DFT results

Calculations on the N_Ge–H complex near the Ge(001)/GeO2 interface (4.0 Å from interface 1 on the Ge side) with HSE06 (remark: one site in one model; a metastable level; this method missed its lab check) yield a Fermi energy relative to the Ge VBM at which charge states 0 and -1 are equally stable of 0.62 eV and a Fermi energy relative to the Ge VBM at which charge states -1 and -2 are equally stable of 0.49 eV.
With HSE06, we obtain for a near-interface Ge vacancy in SiO2/Ge(001) (2.0 Å on the Ge side of interface 1, site bonded to 4 Ge atoms) (remark: one site in one model; not converged with the cell's size; this method missed its lab check) a Fermi energy relative to the Ge VBM at which charge states 0 and -2 are equally stable of 0.12 eV, a depth of the (0/-2) transition level below the Ge conduction band edge of 0.54 eV, an E(0/-2) − E_V, with E_V of amorphous SiO2 of 3.51 eV and a trap depth below the conduction band of amorphous SiO2, 0/-2 transition of 3.96 eV.
With TASK, we obtain for a Sb-substituted Ge dangling-bond site (two Ge and one O back-bonds) near the HfO2/Ge(001) interface (at a depth of 0.3 Å in Ge, measured from interface 2 between its lower (001) face and HfO2) (remark: one site in one model; one charge is only metastable; includes a wider rearrangement of the stack; the same calculation in HSE06 missed its lab check) a Fermi energy relative to the Ge VBM at which charge states -1 and -2 are equally stable of 1.06 eV.
Calculations on O interstitial close to the Ge(001)/Al2O3 interface (0.1 Å into the amorphous Al2O3 from interface 2, the lower (001) face of Ge against Al2O3, bonded to 1 Al + 2 Ge at charge 0, bonded to 2 Ge at charge -2) with TASK (remark: one site in one model; one charge is only metastable; includes a wider rearrangement of the stack; its rebonding leaves an atom further out short of a bond; the defect moves or rebonds away from this site; not converged with the cell's size; the same calculation in HSE06 missed its lab check) yield a Fermi energy relative to the Ge VBM at which charge states 0 and -1 are equally stable of 2.07 eV and a Fermi energy relative to the Ge VBM at which charge states 0 and -2 are equally stable of 1.24 eV.